First-principles data

## water-induced Si–O bond rupture in a low-κ organosilicate modeled as a Si(CH3)(OH)2-OSiH3 cluster in aqueous solution, 2 further explicit waters, in pure water, associative path
PBE0-D3(BJ)/SMD//B3LYP-D4 results
remark: this method missed its lab check
ΔG‡(25 °C, largest rise from reactants or any earlier minimum): 109.5 kJ/mol
base-10 logarithm of the per-bond Eyring rate (s⁻¹) in neat water at 25 °C: -6.4

## acetic acid adsorbed on α-cristobalite SiO2(101) with 4.9 Si-H per nm², coverage 0.61 per nm², reacted: C2H5O2 (with H from the surface, on Si)
HSE06-D3//r2SCAN+rVV10 results
remark: not checked against measurements; other products may be lower
energy change on reactive adsorption of the gas-phase molecule (negative if exothermic): -1.51 eV

## gallium zinc oxide (amorphous, 1 Ga per 1 Zn), O atom (bonded to 2 Ga and 1 Zn at 1.85 to 1.99 Å), defect-free, quenched sample 6
r²SCAN results
remark: such values missed their lab check; a learned potential made the glass
C_Q(¹⁷O): 4.74 MHz
asymmetry parameter of the nuclear quadrupole interaction: 0.34

## one Ti atom adsorbed on the Pt(111) slab with an applied equibiaxial tensile strain of 1.5%
GGA-PBEsol results
remark: the same calculation in r2SCAN+rVV10 missed its lab check on metal adatoms
E_ads (vs. isolated atom, negative = bound): -7.507 eV

## gallium zinc oxide (amorphous, 5 Ga per 1 Zn), O atom (neighbours Ga at 1.86 Å (which has 4 O), Ga at 1.89 Å (5 O), Zn at 2.04 Å (4 O)), defect-free, quenched sample 2, 1 eV broadening, energy scale calibrated to ZnO's measured peak
r2SCAN with a full core hole results
remark: not checked against measurements; a learned potential made the glass
σ_peak (O K-edge absorption, 1st of 2 peaks): 1.23 Mb
O K-edge XAS peak cross-section (peak 2 of 2): 0.63 Mb

## Si (elemental silicon), Te–vacancy defect pair (TeSi–VSi), in its lowest form at each charge
HSE results
remark: the spin is unsure
(0/-1) charge transition level above the VBM: 0.94 eV
pressure dependence of the (0/-1) level above EV, d(ET − EV)/dP: -29 meV/GPa
pressure coefficient of the (0/-1) transition level relative to the conduction band, as depth below the CBM: 12 meV/GPa

## dangling bond of Si3≡C• type near the SiO2 interface with both polar faces of 4H-SiC (model 2), 0.8 Å into the 4H-SiC from interface 2, the C face, (000-1), of 4H-SiC against SiO2, total charge 0, reaction: C• + H2 → C-H + H
HISS results
remark: one path at one site in one model; the start is hardly a minimum; the same calculation in HSE06 missed its lab check
ΔE‡ (forward): 0.10 eV
energy of reaction (final minus initial state): -0.24 eV

## reaction cyclo[CH2CH2CH2CH2CH]* → cyclo[CH2CH2CH2CHCH]* + H* on Mo/N-terminated β-Mo2N(001)
harmonic transition-state theory on r2SCAN+rVV10//rev-vdW-DF2 results
remark: the same calculation in rev-vdW-DF2 missed its lab check on barriers
log10 of the rate constant of the forward reaction in s⁻¹ at 200 °C: 8.7
log10 of the rate constant of the forward reaction in s⁻¹ at 300 °C: 9.4
log10 of the rate constant of the forward reaction in s⁻¹ at 400 °C: 9.9
log10 of the reverse rate coefficient in s⁻¹ per surface site at 300 °C, for unit coverages of the reacting species: 5.1

## the reaction Ni(Me-amd)2* → Ni(CH3NC(CH3)NCH2)(Me-amd)* + H* on Al/Ni-terminated NiAl(110) precovered with 21.9 Ni per nm², 1.64 nm² cell, Me-amd: N,N'-dimethylacetamidinate
harmonic transition-state theory on rev-vdW-DF2 results
remark: this method missed its lab check on clean surfaces' barriers; the program warned about an electronic state; may be too fast, as any rise to the separated fragments isn't counted
log10 of the reactive sticking coefficient at 300 °C: 0.0

## Mn_5/1T-PtSe2 (monolayer), lowest flat-lying form
r2SCAN+rVV10 results
remark: a lower structure may have been missed; the flat form isn't level
closest Mn···Mn contact within the cluster: 2.67 angstrom
closest contact with a surface Se atom: 2.48 angstrom
net Bader charge of the cluster: 2.72 e
Hirshfeld-partitioned net spin moment on the supported cluster: 4.3 Bohr magnetons
adhesion energy of the cluster to the support, without cluster relaxation energy (positive = attractive): 6.24 eV

## substitutional In on the Al site at the 180° domain wall lying in the (21-30) plane of wurtzite AlN, an IDB* with a kink every 2½ cells, whose step moves those kinks, charge 0, one defect per 123 Å² of wall
r2SCAN on r2SCAN+rVV10 geometries results
remark: not checked against measurements
defect binding energy at the domain wall, where positive values favour binding: 0.026 eV
absolute domain-to-domain energy difference of the defect: 0.000 eV

## short-circuited Nb/o-Hf0.5Zr0.5O2/Nb heterostructure (polar Pca2_1 phase, all layers (001)-oriented), 8 cation planes thick, ordered alloy, bcc Nb strained to fit the film, abrupt single-domain model, polarization counted from cubic fluorite
r2SCAN+rVV10 results
remark: not checked against measurements
out-of-plane polarization at the film center normalized to the bulk value: 94 %

## amorphous HfO2 on amorphous InGaZn4O7, Hf atom (bonded to 5 O at 1.98 to 2.11 Å; 3.2 Å from the defect's centre; 1.0 Å into the amorphous HfO2 from the interface) at an O vacancy with added 2 H (charge +2; 1.4 Å into the amorphous InGaZn4O7 from the interface) in a stack
PBEsol ΔSCF on HSE06 geometries results
remark: atoms' shifts narrowly missed their lab check; one small model of the interface; includes a wider rearrangement of the stack; atoms move off their sites; the frozen core made Hf's shifts 21% too large in test molecules
Hf 4f CLS vs. mean BE inside defect-free a-HfO2: 0.05 eV
Hf 4f initial-state shift with respect to the average binding energy in the interior of the amorphous HfO2 without the defect: 0.01 eV
final-state contribution to the Hf 4f core-level shift relative to the mean line inside defect-free amorphous HfO2: 0.04 eV

## gas-phase conversion of Ta(NH2)2Br3 to Ta(NH2)3Br2 via protonolysis by NH3 with release of HBr
CCSD(T)//ωB97X-D3(BJ) results
remark: the same calculation in ωB97M-V missed its lab check on activation energies; the saddle lies below the separated products; its basis overbinds saddles with such heavy atoms, so the barrier is probably too low
singlet TS enthalpy relative to isolated reactants (T = 298 K): 29.3 kJ/mol

## HfZrO4 in Pc, Si on Hf's site, net spin 0 μB at charge 0 and 1 μB at charge -1, in a metastable form at charge 0
DD-r2SCAN results
remark: from an extrapolated curve; such barriers missed their lab check, and real ones can be far lower
classical electron trapping barrier from configuration-coordinate potential energy curves, defect charge 0 before capture: 0.13 eV
Marcus barrier height for electron trapping at the defect with charge 0: 0.09 eV

## Ir(111) with no preadsorbed species, band of the bend of SiH bonded to Cl and two Ir (the higher in wavenumber of 2 such; one mode per cell) at the reacting site before the step SiH2Cl* → SiH2* + Cl* (earlier: SiH2Cl2 dissociates at its bond to Cl), 1.0 nm² cell
GGA-PBEsol results
remark: not checked against measurements; one H had left the Si atom beforehand, which the equation doesn't show
infrared intensity per cell for polarization perpendicular to the surface: 7.7 km/mol

## amorphous HfO2 with 6.7 OH per nm², N atom (in C4H13HfN2O; bonded to 2 C and Hf, and to Hf of the surface) of the adsorbed product of the step O-Hf(NMe2)3* + H2O → O-Hf(NMe2)2(OH)* + HNMe2 (earlier: Hf(NMe2)4 binds at O-H and loses NMe2 as HNMe2), coverage 0.84 per nm²
HSE06 ΔSCF on r2SCAN+rVV10 geometries results
remark: its lab check passed, but had no case like this; one small patch, and a learned potential made the glass; the product may have lower forms
EB(N 1s) (adsorbate-free surface E_vac = 0, calibrated to one experimental line): 402.62 eV

## the reaction Hf(N(CH3)2)3(NH3)(Cp)* → Hf(N(CH3)2)3(NH2)(Cp)* + H* on Hf/N-terminated HfN(100)
optB88-vdW//rev-vdW-DF2 results
remark: this method puts whole depositions too far uphill
ΔEr (each adsorbed species calculated separately): -1.73 eV

## a-InGaZnO (In:Ga:Zn = 1:4:1), O atom (of a hydroxyl; neighbours Ga at 1.93 Å (which has 4 O), Ga at 1.98 Å (5 O); H at 1.003 Å; 1.0 Å from the defect) at interstitial H (charge +1; as a hydroxyl; nearest metals Ga at 2.3 Å, Ga at 2.4 Å, Ga at 2.7 Å, Ga at 3.0 Å and Ga at 3.0 Å), 1 eV broadening, energy scale calibrated to ZnO's measured peak
r2SCAN with half a core hole results
remark: such values missed their lab check; a learned potential made the glass
photon energy at which the O K-edge absorption cross section first reaches 0.25 Mb: 534.14 eV
E_centroid (O K-edge XAS, 528–548 eV): 540.29 eV
E_peak (O K-edge XAS, peak 1 of 2): 535.7 eV
hν at the 2nd of 2 O K-edge absorption maxima: 541.3 eV

## carbon substituting for oxygen together with added hydrogen near the amorphous SiO2/amorphous InGaZnO4 interface, 2.2 Å into the amorphous InGaZnO4 from interface 2
HISS results
remark: one site in one model; includes a wider rearrangement of the stack; an unsure charge correction; the passivant doesn't stay bonded at the defect; not checked against measurements
E_bind of H (isolated-atom reference, positive = stable against loss of the atom), same charge +4 with and without the atom: 1.03 eV
hydrogen binding energy (positive when bound, relative to the free atom) for EF at the top of the valence band of amorphous InGaZnO4: 5.69 eV
binding energy of H relative to a free H atom (positive if bound), Fermi level at midgap of amorphous InGaZnO4: 3.91 eV

## zinc blende AlN doped with 8.33% Y on the cation sites, stress-free, one quasi-random Al44Y4N48 cell
r²SCAN results
remark: not checked against measurements
energy relative to the wurtzite-type (B4) structure: 33.5 meV per formula unit

## sublimation Zn2(C7H14NS2)4(s) → Zn2(C7H14NS2)4(g) (C7H14NS2 has SMILES CCCCN(CC)C(=S)[S-]), molecular crystal, space group Pbca, 4 formula units per primitive cell, an ordered model of a disordered crystal
r2SCAN+rVV10//rev-vdW-DF2 results
remark: the same calculation in rev-vdW-DF2 missed its lab check on differences between like compounds
electronic energy change on sublimation (no vibrational terms): 277.4 kJ/mol
Δ_subH at 298 K (approximated by static Δ_subE − 2RT): 272.5 kJ/mol

## perovskite SrTiO3:Pb (1 Pb_Sr per 8 f.u.), stress-free, space group R3, pseudocubic axes a ≤ b ≤ c
GGA-PBEsol results
remark: the same calculation in PBEsol on the r2SCAN+rVV10 structure missed its lab check
optical dielectric constant along the a axis: 6.26
electronic dielectric constant ε∞ along b: 6.26
clamped-ion dielectric constant in the c direction: 6.26

## Re (rhenium) in P63/mmc, hexagonal, Bi substitutional (BiRe)
optB86b-vdW on r2SCAN geometries results
remark: not checked against measurements
solution energy of Bi relative to bulk Bi: 3.15 eV

## bare β-Si3N4(0001), surface N atom (bonded to 2 Si, and to W of the adsorbate; 0.2 Å below the adsorbate-free surface's top heavy atom; one of 3 alike) beside intact adsorbed W(NtBu)2(NMe2)2, coverage 0.67 per nm²
r2SCAN ΔSCF on r2SCAN+rVV10 geometries results
remark: its lab check passed, but had no case like this; the surface is metastable, as it has a lower form; partly dissociated, with a bond stretched by over 18%
EB(N 1s) (adsorbate-free surface E_vac = 0, calibrated to one experimental line): 401.84 eV
binding energy offset of the nitrogen 1s photoemission peak from the substrate's own peak: -0.80 eV
initial-state contribution to the N 1s core-level shift relative to the substrate peak: -0.34 eV
final-state contribution to the N 1s core-level shift relative to the substrate peak: -0.46 eV

## Ru(0001) with no preadsorbed species, band of the in-plane vibration of H bonded to three Ru (mixed with the up-and-down vibration of H bonded to three Ru; the higher in wavenumber of 2 such; one mode per cell) at the reacting site after the step C5H5* → C5H4* + H* (earlier: Cp is adsorbed alone), 1.0 nm² cell
rev-vdW-DF2 results
remark: not checked against measurements; the product may have lower forms
infrared intensity per cell for polarization perpendicular to the surface: 0.7 km/mol

## cubic lanthanum sesquioxide, interstitial Pd atom (Pd_i)
r²SCAN results
remark: the spin is unsure; a lower state may be missing
unpaired electron count at charge +4: 0.0
unpaired electron count at charge +3: 1
unpaired electron count at charge +2: 0.0
unpaired electron count at charge 0: 0.0
unpaired electron count at charge -3: 1
Pd site-projected magnetic moment inside the PAW augmentation sphere, defect charge +3: 0.47 Bohr magnetons

## a-InGaZnO (In:Ga:Zn = 5:1:6), O atom (neighbours Zn at 1.82 Å (which has 3 O), In at 2.09 Å (5 O), In at 2.10 Å (5 O)), defect-free, quenched sample 5, 1 eV broadening, energy scale calibrated to ZnO's measured peak
r2SCAN with a full core hole results
remark: not checked against measurements; a learned potential made the glass
σ_peak (O K-edge absorption, 1st of 3 peaks): 1.06 Mb
O K-edge XAS peak cross-section (peak 2 of 3): 0.60 Mb
photoabsorption cross-section σ at the 3rd of 3 O K-edge peaks: 0.46 Mb

## MgZnSe2 in P-4m2, La on Mg's site, an ordered alloy
HSE06 + a hydrogenic model with r2SCAN's band mass results
remark: less sure for a partly filled d or f shell; the host's gap may be too narrow; this method missed its lab check
(+1/0) charge transition level above the VBM: 2.90 eV
(+1/0) charge transition level below the CBM: 0.04 eV

## surface reaction SiH2Cl2(ads) → SiH2Cl(ads) + Cl(ads) on ScSi(010) with mixed Sc/Si termination (c < a < b)
harmonic transition-state theory on rev-vdW-DF2 results
remark: this method missed its lab check on barriers; it probably has a faster way to split; no saddle was found on the path
log10 of the reverse rate coefficient in s⁻¹ per surface site at 300 °C, for unit coverages of the reacting species: 5.5

## amorphous Ga-Zn oxide (Ga:Zn = 1:2), O atom (bonded to 2 Ga and 1 Zn; 3.97 Å from the defect) at an O vacancy (charge 0; the missing O was bonded to 1 Ga and 2 Zn; nearest metals Ga at 1.5 Å, Zn at 1.5 Å, Zn at 2.1 Å, Ga at 3.2 Å and Zn at 3.4 Å)
r²SCAN results
remark: such values missed their lab check; a learned potential made the glass
C_Q(¹⁷O): 4.95 MHz
asymmetry parameter of the nuclear quadrupole interaction: 0.77

## a Si dangling bond (backed by two Si and one Ge) near the interface of HfO2/SiO2 on Si0.75Ge0.25(001) strained to Si, 0.4 Å into the Si0.75Ge0.25 from interface 1, the upper (001) face of Si0.75Ge0.25 against SiO2, total charge 0, reaction: Si-H + HF → Si-F + H2
HSE06 + transition-state theory with a kT/h prefactor results
remark: one path at one site in one model; the molecule starts bonded to another atom; not checked against measurements
order of magnitude, log10(k/s⁻¹), of the forward rate with zero-point vibrational energy correction at 125 °C: -15.2
order of magnitude, log10(k/s⁻¹), of the forward rate with zero-point vibrational energy correction at 400 °C: -3.5